Within r2SCAN meta-GGA, ZrVSb (I4/mmm) is found to have a density of 7.49 g/cm³, a cohesive energy of 4.84 eV/atom and a states at Fermi level of 0.57 per eV per atom. NaZnSb (P4/nmm) was studied in r2SCAN meta-GGA, where its density equals 4.80 g/cm³, its energy above competing phases equals 9 meV/atom and its cohesive energy equals 2.11 eV/atom. LiMnSe2 (I41/amd) was studied in r2SCAN meta-GGA, where its density equals 4.81 g/cm³, its energy above competing phases equals 5 meV/atom, its cohesive energy equals 3.48 eV/atom and its states at Fermi level equals 0.17 per eV per atom. Within r2SCAN meta-GGA, Zr3AlN (Cmcm) is found to have a density of 5.97 g/cm³, an energy above competing phases of -44 meV/atom, a cohesive energy of 6.19 eV/atom and a states at Fermi level of 0.51 per eV per atom. Li2O2 (P-62m) was studied in r2SCAN meta-GGA, where its density equals 2.37 g/cm³, its energy above competing phases equals 14 meV/atom and its cohesive energy equals 3.72 eV/atom. Measurements on Li2O2 (P63/mmc) find a density of 2.31 g/cm³. Within r2SCAN meta-GGA, L10 MnIr is found to have a density of 15.14 g/cm³, an energy above competing phases of -132 meV/atom, a cohesive energy of 5.65 eV/atom and a states at Fermi level of 0.47 per eV per atom. WSCl4 (P-1) was studied in r²SCAN+rVV10, where its density equals 3.87 g/cm³, its energy above competing phases equals 3 meV/atom and its cohesive energy equals 3.81 eV/atom. In experiments on WSCl4 (P-1), the density is 3.76 g/cm³ (single crystal, X-ray density, X-ray diffraction). Within r²SCAN+rVV10, Ba2ZnCl6 (Fm-3m) is found to have a density of 4.14 g/cm³, an energy above competing phases of 46 meV/atom and a cohesive energy of 4.01 eV/atom. Within r²SCAN+rVV10, Bi3SbTe2Se4 (R3m) is found to have a density of 7.21 g/cm³, an energy above competing phases of 47 meV/atom and a cohesive energy of 2.93 eV/atom. Within r²SCAN+rVV10, MoTeO5 (C2) is found to have a density of 5.46 g/cm³, an energy above competing phases of 22 meV/atom and a cohesive energy of 4.91 eV/atom. Ca2Zn2Br (R-3m) was studied in r²SCAN+rVV10, where its density equals 3.85 g/cm³, its cohesive energy equals 2.73 eV/atom and its states at Fermi level equals 0.433 per eV per atom. Within r2SCAN meta-GGA, Pb2(BF4)F3 (P31m) is found to have a density of 6.14 g/cm³, an energy above competing phases of 83 meV/atom and a cohesive energy of 4.52 eV/atom. Within r2SCAN meta-GGA, TiMoRu2As2 (R3m) is found to have a density of 8.21 g/cm³ and a cohesive energy of 5.28 eV/atom. NaMoNF4 (Cc) was studied in r2SCAN meta-GGA, where its density equals 3.23 g/cm³ and its cohesive energy equals 4.50 eV/atom. Within r2SCAN meta-GGA, SrO (P63/mmc) is found to have a density of 5.09 g/cm³ and a cohesive energy of 5.20 eV/atom. Experiment gives SrO (cubic, Fm-3m) a density of 4.99 g/cm³ (single crystal, 300 K). Experiment gives SrO (rock salt, Fm-3m) a cohesive energy of 239.8 kcal/mol. W2B2Se5S (P3m1) was studied in rev-vdW-DF2, where its density equals 7.41 g/cm³ and its energy above competing phases equals 29 meV/atom. Within r²SCAN+rVV10, Ba3SiO (Pnma) is found to have a density of 4.99 g/cm³, an energy above competing phases of -32 meV/atom and a cohesive energy of 4.32 eV/atom. SrAcIn (I4mm) was studied in DFT (PBEsol), where its density equals 6.29 g/cm³ and its states at Fermi level equals 1.47 per eV per atom. RbBrF6 (R-3) was studied in r2SCAN meta-GGA, where its density equals 3.63 g/cm³, its energy above competing phases equals -64 meV/atom and its cohesive energy equals 2.50 eV/atom. Within r2SCAN meta-GGA, Be3As2 (Pmma) is found to have a density of 3.95 g/cm³ and a cohesive energy of 3.52 eV/atom. Within rev-vdW-DF2, NH3OF4 (R3) is found to have a density of 1.47 g/cm³ and an energy above competing phases of 0 meV/atom. Ge2(SH)2S3 (Fdd2) was studied in r²SCAN+rVV10, where its density equals 2.49 g/cm³, its energy above competing phases equals 16 meV/atom and its cohesive energy equals 3.44 eV/atom. In the lab, Ge2(SH)2S3 (triclinic, P-1) shows a density of 2.652 g/cm³ (single crystal, 173 K, calculated from X-ray cell, X-ray diffraction). Within r²SCAN+rVV10, Ca2NF (R-3m) is found to have a density of 3.11 g/cm³, an energy above competing phases of -79 meV/atom and a cohesive energy of 4.84 eV/atom. Within r2SCAN meta-GGA, KSnH3 (R3m) is found to have a density of 2.57 g/cm³ and a cohesive energy of 2.27 eV/atom. Cs2Br3Cl3 (R3m) was studied in r²SCAN+rVV10, where its density equals 3.86 g/cm³, its energy above competing phases equals 8 meV/atom and its cohesive energy equals 2.52 eV/atom. NaV2S4 (C2/m) was studied in DFT (PBEsol), where its density equals 3.35 g/cm³ and its states at Fermi level equals 0.57 per eV per atom. Nb2Be2Si (Fdd2) was studied in r2SCAN meta-GGA, where its density equals 6.06 g/cm³, its energy above competing phases equals 51 meV/atom, its cohesive energy equals 5.52 eV/atom and its states at Fermi level equals 0.16 per eV per atom. Within r2SCAN meta-GGA, CsRb2 (P-3m1) is found to have a density of 1.63 g/cm³ and a cohesive energy of 0.73 eV/atom. TlSnClF2 (Amm2) was studied in rev-vdW-DF2, where its density equals 5.19 g/cm³. KAgC2 (P4/mmm) was studied in r2SCAN meta-GGA, where its density equals 2.96 g/cm³, its energy above competing phases equals 345 meV/atom and its cohesive energy equals 4.42 eV/atom. Li2PtSe2 (Immm) was studied in r²SCAN+rVV10, where its density equals 5.85 g/cm³ and its cohesive energy equals 3.80 eV/atom. Within r2SCAN meta-GGA, LaAuAs2 (P21/m) is found to have a density of 8.83 g/cm³, an energy above competing phases of 9 meV/atom and a states at Fermi level of 0.12 per eV per atom.